half-Heusler YNiBi by PBEsol0 => calculated electronic band gap 1.0 eV
hexagonal tungsten monocarbide, +1% biaxial strain parallel to (0001) by r2SCAN => calculated electronic band gap 0.0 eV [observed: unstrained WC (P-6m2): band gap 0 eV (a metal, no gap)]